According to HSE06-D3(BJ)//r2SCAN+rVV10, the reaction H(g) + Cl* → HCl(g) (abstraction by a radical) at a surface Si atom on Cl-covered Si(001)-2×1 (2.36 nm² cell) (remark: r2SCAN+rVV10 missed its lab check on barriers) has an E_a from the adsorbed state of 0.36 eV, a saddle-point energy relative to the separated reactants of 0.34 eV, a barrier for the back reaction of the adsorbed products of 0.88 eV and an overall energy barrier including desorption (largest rise from any state to a later one) of 0.36 eV. According to optB88-vdW//r2SCAN+rVV10, the reaction O-H* + Mo(C6H6)2 → O-Mo(C6H6)(C6H6·H)* at a full inhibitor layer of bis(dimethylamino)dimethylsilane (bound by SiMe2(NMe2)2 + H* → SiC4H12N* + C2H7N; 2.1 per nm²) on amorphous SiO2 surface with an OH density of 4.1 nm⁻² (1.45 nm² surface unit cell) (remark: not checked against measurements; one patch of a glass that a learned potential made; the slab has a lower form) has an activation barrier relative to the adsorbed state of 2.39 eV.